Calculated properties

1. monoclinic Pt₄S₃Se₃Te₂ in Pm, #6, neutral V_Se (site 3 of 3), cell size N_atoms = 24: r2SCAN+rVV10 density of electronic states g(E) within roughly 0.4 eV on either side of the Fermi level 0.255 states/eV per atom